Compound & Case & Functional & Minimum adsorbate–surface N–Ru distance [Å] & Longest carbon-carbon bond length in the adsorbate [Å] & C-N bond length of the adsorbed species [Å] \\
\hline
(CH$_3$)$_3$CNH$_2$ adsorbed on the Ru(0001) surface precovered with 2.9 × 10^14 PF$_3$/cm² & periodic surface cell of 1.02 square nanometres & rev-vdW-DF2 & 2.24 & 1.54 & 1.51 \\